crystal; symmetry; case; method; result
PdCl3; C2/c; gap: HSE06, wavelength: 589, thickness: 500; r²SCAN+rVV10; theoretical Kane parameter Ep for the transition across the lowest direct bandgap 0.46 eV
cubic double perovskite La2CoMnO6; Fm-3m; -; DFT-PBE; volume 11.4 Å³ per atom
OsAsS; Fdd2; -; DFT-r2SCAN; formation energy from the elements -0.42 eV per atom
ScPd2Si2; I4/mmm; (112) slab; DFT-r2SCAN; work function Φ 4.61 eV